DFT results

crystal  symmetry  system  functional  remark  result
diamond cubic Si  Fd-3m  interstitial Si, charge -1, spin 1/2, about C2v symmetry, nucleus: Si with 4 Si at 2.35 to 2.37 Å, 2.95 Å from the atom with the most spin, mean of 4 alike  hybrid DFT (HSE06)  probably depends on the cell's size; sensitive to the k-mesh  N↑ − N↓ in the atom's Voronoi cell 0.031 electrons; PAW-sphere s spin population of the atom 0.010 electrons; N$_{p}$↑ − N$_{p}$↓ in the atom's PAW sphere 0.007 electrons; d-orbital spin population in the atom's PAW sphere 0.001 electrons
monoclinic HfO$_{2}$  P2$_{1}$/c  Ta$_{\mathrm{i}}$, charge -2, spin 1/2, about C1 symmetry, nucleus: Ta with 5 O at 2.12 to 2.22 Å and 3 Hf at 2.56 to 2.84 Å, part of the defect and with the most spin  DD-PBE0 on HSE06 geometries  this charge is never the stable one  N↑ − N↓ in the atom's Voronoi cell 0.495 electrons
α-quartz SiO2  P3221  interstitial Cu, charge +2, spin 1/2, about C1 symmetry, nucleus: Si with 4 O at 1.57 to 1.69 Å, 2.76 Å from the atom with the most spin, the lower in isotropic coupling's size of 2 such  DD-PBE0 on HSE06 geometries  -  N↑ − N↓ in the atom's Voronoi cell 0.000 electrons
HfZrO$_{4}$  Pc  Al$_{\mathrm{Zr}}$–V$_{\mathrm{O}}$ center, polar orthorhombic phase, Hf and Zr in alternate (001) planes, charge +2, spin 1/2, on the O site with 2 Hf and 2 Zr at a mean 2.19 Å, about C1 symmetry, nucleus: Hf with 7 O at 2.02 to 2.34 Å, 2.34 Å from the atom with the most spin  DD-PBE0 on HSE06 geometries  -  N↑ − N↓ in the atom's Voronoi cell -0.006 electrons
beta-Si$_{3}$N$_{4}$  -  P$_{\mathrm{Si}}$, charge -2, spin 1/2, about C1 symmetry, nucleus: Si with 4 N at 1.73 to 1.74 Å, 5.55 Å from the atom with the most spin  hybrid DFT (HSE06)  this charge is never the stable one  N↑ − N↓ in the atom's Voronoi cell 0.001 electrons; PAW-sphere s spin population of the atom 0.001 electrons
α-Al$_{2}$O$_{3}$  -  Fe$_{\mathrm{i}}$, charge +1, spin 3/2, about Ci symmetry, nucleus: Al with 6 O at 1.84 to 1.97 Å, 3.68 Å from the atom with the most spin, mean of 2 alike  DD-PBE0 on HSE06 geometries  -  N↑ − N↓ in the atom's Voronoi cell 0.002 electrons
β-Ga$_{2}$O$_{3}$  -  C$_{\mathrm{O}}$–H$_{\mathrm{i}}$ center, charge 0, spin 1/2, on the O site with 3 Ga at a mean 1.91 Å, about Cs symmetry, nucleus: C with 1 H at 1.08 Å and 3 Ga at 1.91 to 2.09 Å, part of the defect and with the most spin  r²SCAN on HSE06 geometries  this charge is never the stable one  N↑ − N↓ in the atom's Voronoi cell 0.607 electrons
HfSiO$_{4}$  I4$_{1}$/amd  V$_{\mathrm{Hf}}$–H$_{\mathrm{i}}$ center, charge 0, spin 1/2, about C1 symmetry, nucleus: Hf with 8 O at 1.99 to 2.40 Å, 2.4 Å from the atom with the most spin  r²SCAN on HSE06 geometries  this charge is never the stable one  N↑ − N↓ in the atom's Voronoi cell -0.008 electrons